Calculated properties

PBEsol ΔSCF on r²SCAN+rVV10 geometries predicts that an F atom (in ClF2; bonded to Cl, and to Zn of the surface) of reacted ClF3 (split into ClF2 (on O and Zn) and F (on Zn)) on bare wurtzite ZnO(10-10) (coverage 0.75 per nm²) (remark: its lab check passed, but had no case like this; other products may be lower; less sure, as electrons probably drifted into a level that the hole pulls down) has a BE(F 1s) relative to E_vac of the surface prior to adsorption (single-line experimental calibration) of 689.79 eV.
r²SCAN ΔSCF on r²SCAN+rVV10 geometries gives a surface F atom (bonded to Al, and to Zn of the adsorbate; 0.1 Å below the adsorbate-free surface's top heavy atom; one of 3 alike) beside reacted ZnEt2 (split into C2H5Zn (on F) and C2H5 (on Al)) on AlN(0001) with 3/4 ML of F (1 ML = one per top-layer Al atom) (1.00 nm⁻² coverage) (remark: its lab check passed, but had no case like this; the slab has an unscreened polarization field; the slab's own field lowers the top's lines by roughly 0.55 eV against the substrate's; other products may be lower) a BE(F 1s) relative to E_vac of the surface prior to adsorption (single-line experimental calibration) of 691.42 eV.
PBEsol ΔSCF on r²SCAN+rVV10 geometries predicts that an F atom (bonded to Cl, and to Hf of the surface; F-Cl 1.85 Å, F-surface Hf 2.29 Å) of intact adsorbed ClF3 on bare m-HfO₂(1̄11) surface (0.76 nm⁻² coverage) (remark: its lab check passed, but had no case like this; at best metastable, as a reacted form is lower; less sure, as electrons probably drifted into a level that the hole pulls down) has a BE(F 1s) relative to E_vac of the surface prior to adsorption (single-line experimental calibration) of 690.34 eV.
RPBE ΔSCF on r²SCAN+rVV10 geometries gives an F atom (in FS; bonded to S) of reacted SF6 (split into FS (on Ta) and 5 × F (on Ta)) on clean Ta(110) surface (0.81 nm⁻² coverage) (remark: its lab check passed, but had no case like this; other products may be lower) a F 1s core-level binding energy relative to EF (calibrated against one experimental peak) of 683.51 eV.
r²SCAN ΔSCF on r²SCAN+rVV10 geometries gives a surface F atom (bonded to Si of the adsorbate; 1.3 Å above the adsorbate-free surface's top heavy atom) beside reacted SiH2I2 (split into FH2ISi (with F from the slab, with no bond to the surface) and I (on Ti)) on fluorine-terminated anatase TiO₂(101) (5.2 terminal F/nm², 5.2 bridging F/nm²) (0.86 nm⁻² coverage) (remark: its lab check passed, but had no case like this; other products may be lower) a BE(F 1s) relative to E_vac of the surface prior to adsorption (single-line experimental calibration) of 692.19 eV.
r²SCAN ΔSCF on HSE06 geometries predicts that an added F atom (bonded to 1 Si at 1.57 Å; 3.0 Å into the amorphous Si2N2O from the interface) at a Si dangling bond (backed by two N and one O) with added F (charge 0; 3.2 Å into the amorphous Si2N2O from the interface) in a stack of Si2N2O on Si(001) (remark: atoms' shifts narrowly missed their lab check; one small model of the interface) has a F 1s BE (vs. Si VBM, calibrated to one measured peak) of 686.24 eV.
HSE06 ΔSCF predicts that an added F atom (bonded to 3 Hf at 2.17 to 2.37 Å; 1.8 Å into the amorphous HfO2 from the interface) at an O vacancy with added F (charge +1; 1.8 Å into the amorphous HfO2 from the interface) in a stack of a-HfO₂/a-InGaZn₄O₇ stack (remark: atoms' shifts narrowly missed their lab check; one small model of the interface) has a core-level F 1s binding energy (on a scale that puts the mean O 1s line of the amorphous HfO2 at 531 eV, calibrated to one measured line of each element) of 686.88 eV.
PBEsol ΔSCF on HSE06 geometries predicts that an added F atom (bonded to 1 Ga at 1.83 Å and 1 Al at 1.96 Å with an angle of 136°; 0.7 Å into the amorphous Al2O3 from the interface at the Ga face (0001) of Al0.25Ga0.75N) at a Ga dangling bond (backed by three N) with added F (charge 0; 0.2 Å into the Al0.25Ga0.75N from the interface at the Ga face (0001) of Al0.25Ga0.75N) in a stack of Al2O3 on Al0.25Ga0.75N(0001) (remark: atoms' shifts narrowly missed their lab check; one small model of the interface; the glass has partly ordered) has a fluorine 1s core-electron binding energy (ref. Al₀.₂₅Ga₀.₇₅N VBM, single-line experimental calibration) of 683.99 eV.
PBEsol ΔSCF on r²SCAN+rVV10 geometries gives an F atom (bonded to Ta of the surface; one of 2 alike) of reacted CF2 (split into C (on N and Ta) and 2 × F (on Ta)) on clean, distorted cubic TaN(100) surface (0.65 nm⁻² coverage) (remark: its lab check passed, but had no case like this; the thin slab distorts; the surface is metastable, as it has a lower form; the slab is probably too thin, so it may be 0.4 eV off; other products may be lower) a F 1s core-level binding energy relative to EF (calibrated against one experimental peak) of 684.24 eV.
r²SCAN ΔSCF on r²SCAN+rVV10 geometries predicts that an F atom (in F3S, which has no bond to the surface; bonded to S; F-S 1.57 Å; one of 2 alike) of reacted SF6 (split into F3S (with no bond to the surface) and 3 × F (on Ga)) on clean GaAs(110) surface (0.74 nm⁻² coverage) (remark: its lab check passed, but had no case like this; other products may be lower; less sure, as electrons probably drifted into a level that the hole pulls down) has a BE(F 1s) relative to E_vac of the surface prior to adsorption (single-line experimental calibration) of 693.05 eV.
PBEsol ΔSCF on r²SCAN+rVV10 geometries gives an F atom (bonded to Mo, and to Al of the surface; one of 3 alike) of intact adsorbed MoF6 on clean Al(111) surface (0.91 nm⁻² coverage) (remark: its lab check passed, but had no case like this; at best metastable, as a reacted form is lower) a F 1s core-level binding energy relative to EF (calibrated against one experimental peak) of 685.36 eV.
RPBE ΔSCF on r²SCAN+rVV10 geometries gives an F atom (bonded to Ta, and to Ir of the surface; one of 2 alike) of intact adsorbed TaF5 on (2×2)-O_fcc/Ir(111) at θ_O = 0.25 (0.98 nm⁻² coverage) (remark: its lab check passed, but had no case like this; a bond of the surface opens) a F 1s core-level binding energy relative to EF (calibrated against one experimental peak) of 683.59 eV.